Simulation summary

1. reaction Rh(acac)(cod)(g) + 24 H2O(g) → Rh(s) + 13 CO2(g) + 67/2 H2(g), acac: acetylacetonate, cod: 1,5-cyclooctadiene: ωB97M(2) with measured sublimation enthalpies (remark: the same calculation in ωB97M-V missed its lab check) ΔH_rxn(298 K) 10.04 eV
2. Si(001)-2x1 with a chemisorbed H layer, band of the wag of BH2 bonded to two Si (mixed with the antisymmetric Si-B stretch of BH2 bonded to two Si; bend of SiH bonded to B and two Si; one mode per cell) at the reacting site after the step BH3(g) + H* → BH2* + H2(g) (at a surface Si atom), cell area 2.4 nm²: rev-vdW-DF2 (remark: the product may have lower forms) harmonic frequency 750 cm⁻¹
3. monoclinic HfO2 [P21/c], N on O's site next to Sr on Hf's site, charge +3, at a 3-fold site of O, C1 symmetry, local vibrational mode: the highest of 2, mainly a stretch of O-N: r2SCAN meta-GGA mode kinetic energy fraction on the defect N 0.59, modal KE fraction (O neighbour, 1.25 Å from defect N) 0.37, modal KE fraction (O neighbour, 1.28 Å from defect N) 0.03
4. bare molybdenum(110), MoOF4 adsorbed on a full inhibitor layer of butanethiol (bound by BuSH → C4H9S* + ½ H2; 5.9 per nm²), less one molecule per cell,, 1.54 nm² supercell: rev-vdW-DF2//r2SCAN+rVV10 (remark: not checked against measurements; it binds more strongly between the inhibitors; the adsorbed precursor is ionized, so this holds only at about one per cell) energy of molecular adsorption, with negative values meaning bound -1.23 eV
5. O2 adsorbed on bare In0.5Ga0.5As(110), coverage 0.69 per nm², intact: rev-vdW-DF2//r2SCAN+rVV10 (remark: the same calculation in r2SCAN+rVV10 missed its lab check; the alloy is an ordered stand-in; a bond of the surface opens) electronic adsorption energy ΔE_ads, exothermic negative -1.24 eV
6. wurtzite-structure AlN containing 4.17 at.% calcium and 2.08 at.% vanadium relative to total cations, stress-free, Al45Ca2VN48 SQS supercell, one configuration, monodomain: r2SCAN meta-GGA (remark: not checked against measurements) stiffness matrix element C11 373 GPa, stiffness matrix element C12 136 GPa, stiffness matrix element C13 110 GPa, stiffness matrix element C33 344 GPa, stiffness matrix element C44 112 GPa
7. hydrogenated amorphous silicon carbide (SiC:H) with 42% H (modelled as Si40C44H60), one Ar atom, at one cell's bottleneck, centred 0.98 Å from the nearest atom of the undisturbed glass, closest contact Ar to H 2.23 Å: transition-state theory on r2SCAN+rVV10 (remark: not checked against measurements; the glass is a bond-switching model; the top is approximate, as no saddle converged; uncertain by an order of magnitude or more; a real film may be far more permeable) decimal logarithm of the permeability P (mol m⁻¹ s⁻¹ Pa⁻¹) of that simulation cell in the dilute-gas limit at 25 °C -57.3, decimal logarithm of the permeability P (mol m⁻¹ s⁻¹ Pa⁻¹) of that simulation cell in the dilute-gas limit at 200 °C -41.4, decimal logarithm of the permeability P (mol m⁻¹ s⁻¹ Pa⁻¹) of that simulation cell in the dilute-gas limit at 400 °C -33.4
8. CH3NH* → CH3* + NH* on Si-terminated NbSi2(10-12): optB88-vdW//rev-vdW-DF2 (remark: the same calculation in rev-vdW-DF2 missed its lab check; the surface itself rearranges) activation energy (E_a) relative to the adsorbed reactant state 2.14 eV
9. amorphous SiO2 with 4.1 OH per nm², reaction O-H* + Mo(C6H6)2 → O-Mo(C6H6)(C6H6·H)* at a full inhibitor layer of bis(dimethylamino)dimethylsilane (bound by SiMe2(NMe2)2 + H* → SiC4H12N* + C2H7N; 2.1 per nm²), 1.45 nm² cell: rev-vdW-DF2//r2SCAN+rVV10 (remark: not checked against measurements; one patch of a glass that a learned potential made; the slab has a lower form) activation energy E_a referenced to the adsorbed state 2.53 eV
10. cubic BAs [F-43m, no. 216], interstitial P, q = -1, n_def = 1 × 10²⁰ cm⁻³, no scattering by free carriers: PBEsol (partly with r2SCAN force constants) + T-matrix and Boltzmann transport (remark: the same calculation in r2SCAN missed its lab check on dopants that give free carriers; from a small supercell, whose images affect the defect strongly) κ_L (300 K, massless defect, IFC perturbation only) 127 W/m-K
11. Co [P63/mmc, no. 194], brittle cleavage along a (0001) sheet of Sn solutes occupying Co lattice sites, tin sheet concentration 4.78/nm², equivalent to 1 in every 4 primitive planar cells, neutral supercell, split at an interlayer distance of 1.98 Å: DFT (PBEsol) (remark: this method missed its lab check) change in relaxed work of separation per Sn atom (bulk-to-surface segregation energy, negative if embrittling) -2.19 eV, relaxed (W_sep − W_sep,pure)/W_sep,pure -33.2 %
12. gaseous TaCl4I⁺, doublet, cation of: tetrachloroiodotantalum: ωB97X-D3(BJ) max. bond angle Cl-Ta-I 126 degrees
13. water attack on Si(SiH3)(OH)2-H (a cluster analogue of silicon) with Si–H bond rupture in aqueous media, pure water, 3 explicit water molecules added, via the associative pathway: ωB97M-V/SMD//B3LYP-D4 (remark: this method missed its lab check; in ωB97M-V/SMD it lies below a neighboring minimum, so is no barrier from that side) Gibbs free energy of the first transition state (Si-O bond formation and 2 H transfers) relative to the separated reactants at 25 °C 90.0 kJ mol⁻¹
14. hydrogenated amorphous silicon nitride (SiN:H) with 20% H (modelled as Si44N62H26), reaction Si-N + HF → Si-F + H-N of one molecule with one Si-N bond, at one 1.86 Å bond picked for a low product, with the attacked Si bonded to 4 N, and the leaving N to 3 Si at angles of 120° and 128° to the bond: r2SCAN+rVV10 (remark: this method missed its lab check on reaction energies; the glass is a bond-switching model) energy change on reaction, starting from the free gas and the gas-free glass (negative when favoured) -1.98 eV
15. acid hydrolysis of the Si–Si bond in the silicon cluster model Si(SiH3)(OH)2-SiH3 by H3O⁺ in aqueous solution, 3 extra explicit H2O, [etchant] = 1 M, direct route, no adduct: r2SCAN-D4/SMD//B3LYP-D4 (remark: this method missed its lab check; the change with temperature is unreliable; probably too high, as the hydronium must stay beside the bond) log10 of the pseudo-first-order Eyring rate constant per bond in s⁻¹ at 80 °C and 1 mol/L etchant -8.4, log10 of the pseudo-first-order Eyring rate constant per bond in s⁻¹ at 160 °C and 1 mol/L etchant -6.4
16. the reaction Mo(NH3)Br2* → Mo(NH2)Br2* + H* on Mo/N-terminated β-Mo2N(001): RPBE//rev-vdW-DF2 (remark: the barrier may be too low, as DFT didn't follow the whole path) activation energy (E_a) relative to the adsorbed reactant state 1.15 eV
17. AlH2Cl(a) → AlH2(a) + Cl(a) on the Ir(111) facet: harmonic transition-state theory on optB88-vdW//rev-vdW-DF2 (remark: the same calculation in rev-vdW-DF2 missed its lab check on barriers; the barrier may be far too high, as the path may not begin at the reactant's lowest pose) log10 γ at 300 °C, γ = reaction probability per gas-surface collision 0.0
18. clean (111) surface of copper, C atom (bonded to 3 H and C) of intact adsorbed EtCOOH, areal coverage of 1.14 per square nanometer: r2SCAN ΔSCF on r2SCAN+rVV10 geometries (remark: not checked against measurements) initial-state part of the C 1s shift (relative to C bonded to 3 H and C in gaseous EtCOOH, after adding the adsorbate-free surface's work function) 0.99 eV
19. amorphous 1:1:4 indium-gallium-zinc oxide, O atom (bonded to 2 In and 1 Zn; 3.61 Å from the defect) at interstitial H (charge +1; as a hydroxyl; nearest metals Zn at 2.4 Å, Zn at 2.4 Å, Zn at 2.5 Å, Zn at 2.7 Å and Zn at 2.8 Å): HSE06 on r2SCAN geometries (remark: such values missed their lab check; a learned potential made the glass) NQCC C_Q for ¹⁷O 4.85 MHz
20. InP, interstitial P, charge +2, spin 1/2, about C3v symmetry, nucleus: In with 5 P at 2.50 to 2.91 Å, 2.91 Å from the atom with the most spin, mean of 3 alike: PBEsol on HSE06 geometries (remark: this charge is never the stable one) spin density integrated over the atom's Voronoi cell 0.011 electrons
21. single Ag atom on freestanding h-BN monolayer with a 21.8° tilt grain boundary of pentagon-heptagon (5-7) pairs containing B-B bonds: rev-vdW-DF2 on r2SCAN+rVV10 geometries (remark: not checked against measurements) energy barrier for penetration through the sheet from above, measured from the landing site 5.47 eV, bottom-to-top penetration barrier (E_b) from the as-landed adsorbed state 5.16 eV
22. theta-Al2O3 [C2/m], vacancy of Al next to a vacancy of O, charge +1, spin 1, on the Al site with 4 O at a mean 1.77 Å and the O site with 3 Al at a mean 1.83 Å, about C1 symmetry, nucleus: Al with 4 O at 1.75 to 1.79 Å, 3.41 Å from the atom with the most spin: HSE06 hybrid DFT (remark: the isotropic part lacks core polarization) ²⁷Al Fermi contact coupling A_iso -7.98 MHz, ²⁷Al dipolar hyperfine coupling b (A_∥ = a_iso + 2b) -0.34 MHz
23. the Σ29 (423)[11-2] symmetric tilt grain boundary in CsCl-type IrAl: r2SCAN meta-GGA radius of the largest interstitial hole, to the nearest nucleus 2.08 Å
24. bare tungsten(110), reaction SiH2I2 → SiH2I* + I* at a full inhibitor layer of (dimethylamino)trimethylsilane (bound by SiMe3(NMe2) → SiC5H14N* + ½ H2; 2.0 per nm²), 1.48 nm² supercell: optB88-vdW//r2SCAN+rVV10 (remark: not checked against measurements; the inhibitors move aside, over an unknown barrier; the top may be a constrained point on the way into the layer) apparent barrier (transition state vs. separated reactants) 0.17 eV